{"compound": "Cu7 Ni5", "space_group": "P3m1", "method": "GGA-PBEsol", "density of states within about 0.4 eV of the Fermi energy [states/eV per atom]": 0.924, "largest on-site spin moment [μ_B]": 0.487}
{"compound": "Na1 O6 Ru2 Sr1", "space_group": "Pmc21", "method": "GGA-PBEsol", "density of states within about 0.4 eV of the Fermi energy [states/eV per atom]": 0.649, "largest on-site spin moment [μ_B]": 0.728}
{"compound": "Y1 Zn6 Zr5", "space_group": "Immm", "method": "OFR2", "density of states within about 0.4 eV of the Fermi energy [states/eV per atom]": 0.709}
{"compound": "Ge2 Hf1 Si6 Ti3", "space_group": "C2", "system": "antimony replacing germanium (10-fold site), 1-in-6 replacement", "method": "DFT-LDA", "density of states within about 0.4 eV of the Fermi energy [states/eV per atom]": 0.343}
{"compound": "B2 IrAl", "system": "titanium replacing aluminum, 1-in-16 replacement", "method": "HSE", "remark": "doubtful: the average over energy may be far from the value at the Fermi level itself, and can even change the other way", "density of states within about 0.4 eV of the Fermi energy [states/eV per atom]": 0.273}
{"compound": "Au1 Ca1 Cu4", "space_group": "F-43m", "system": "neutral gold vacancy defect, 24-site supercell", "method": "MVS", "density of states within about 0.4 eV of the Fermi energy [states/eV per atom]": 0.358}
{"compound": "Al1 Pt3", "space_group": "P4/mbm", "system": "cobalt replacing aluminum, 1-in-8 replacement", "method": "optB88-vdW", "density of states within about 0.4 eV of the Fermi energy [states/eV per atom]": 0.694, "spin polarization around the Fermi energy [%]": -15.47, "largest on-site spin moment [μ_B]": 2.120}
{"compound": "HfNb2VN4", "space_group": "P3m1", "method": "GGA-PBEsol", "density of states within about 0.4 eV of the Fermi energy [states/eV per atom]": 0.321}
{"compound": "Al4 In3 P4 Sb3", "space_group": "R3m", "system": "neutral aluminum interstitial, 42-site supercell", "method": "GGA-PBEsol", "density of states within about 0.4 eV of the Fermi energy [states/eV per atom]": 0.192}
{"compound": "Al10 Au2 Mn1", "space_group": "C2/m", "system": "large pair separation", "method": "r²SCAN", "density of states within about 0.4 eV of the Fermi energy [states/eV per atom]": 0.373, "spin polarization around the Fermi energy [%]": -28.34, "cell spin magnetic moment [μ_B]": 2.379, "largest on-site spin moment [μ_B]": 2.706}
{"compound": "TiPt9Pd2", "space_group": "P4/mmm", "method": "HSE", "density of states within about 0.4 eV of the Fermi energy [states/eV per atom]": 0.801}
{"compound": "Rh2PdPtO4", "space_group": "P2/m", "method": "r2SCAN-L", "density of states within about 0.4 eV of the Fermi energy [states/eV per atom]": 0.204}
{"compound": "Ca2 Ga1 P3 Pd7", "space_group": "I-4m2", "system": "neutral calcium-on-palladium antisite (site 3 of 4), 26-site supercell", "method": "GGA-PBEsol", "density of states within about 0.4 eV of the Fermi energy [states/eV per atom]": 0.403}
{"compound": "WCrFeAl", "space_group": "F-43m", "system": "Ga substituting for Al, 1 in 8", "method": "BEEF-vdW", "density of states within about 0.4 eV of the Fermi energy [states/eV per atom]": 0.918, "spin polarization around the Fermi energy [%]": -51.18, "cell spin magnetic moment [μ_B]": 7.806, "largest on-site spin moment [μ_B]": 0.747}
{"compound": "Cr1 Mo1 N5 W3", "space_group": "P3m1", "system": "tantalum replacing tungsten (site 2 of 3), 1-in-12 replacement", "method": "r2SCAN+SOC", "density of states within about 0.4 eV of the Fermi energy [states/eV per atom]": 0.625}
{"compound": "Cu1 In4 Ir1", "space_group": "P4/mmm", "system": "neutral indium-on-copper antisite, 24-site supercell", "method": "r²SCAN", "density of states within about 0.4 eV of the Fermi energy [states/eV per atom]": 0.401}
{"compound": "Au5Sn", "space_group": "R32", "system": "In substituting for Au (next to 10 Au and 2 Sn), 1 in 20", "method": "r²SCAN", "remark": "doubtful", "density of states within about 0.4 eV of the Fermi energy [states/eV per atom]": 0.237}
{"compound": "TaNb2MoCo12", "space_group": "I4mm", "system": "neutral Co vacancy (site 2 of 4), 32-atom cell", "method": "r²SCAN", "density of states within about 0.4 eV of the Fermi energy [states/eV per atom]": 0.840}
{"compound": "Ga2 Hf1 Zr2", "space_group": "P4/mbm", "method": "r2SCAN-L", "density of states within about 0.4 eV of the Fermi energy [states/eV per atom]": 1.016}
{"compound": "Ba8 Bi5 Se1", "space_group": "I-4", "system": "neutral bismuth vacancy defect (site 1 of 2), 28-site supercell", "method": "N12", "density of states within about 0.4 eV of the Fermi energy [states/eV per atom]": 0.162}
{"compound": "Bi1 In1 Sn1", "space_group": "P3m1", "system": "neutral tin-on-bismuth antisite, 27-site supercell", "method": "GGA-PBEsol", "density of states within about 0.4 eV of the Fermi energy [states/eV per atom]": 0.544}
{"compound": "NbC", "space_group": "P-6m2", "method": "r²SCAN", "density of states within about 0.4 eV of the Fermi energy [states/eV per atom]": 0.720}
{"compound": "TiTaIr2", "space_group": "P4/mmm", "system": "neutral Ir-on-Ti antisite, 32-atom cell", "method": "GGA-PBEsol", "density of states within about 0.4 eV of the Fermi energy [states/eV per atom]": 0.574}
{"compound": "Y2CoZn", "space_group": "Fm-3m", "system": "neutral Zn-on-Y antisite, 32-atom cell", "method": "r²SCAN", "density of states within about 0.4 eV of the Fermi energy [states/eV per atom]": 0.628, "spin polarization around the Fermi energy [%]": -1.34, "cell spin magnetic moment [μ_B]": 5.256, "largest on-site spin moment [μ_B]": 1.578}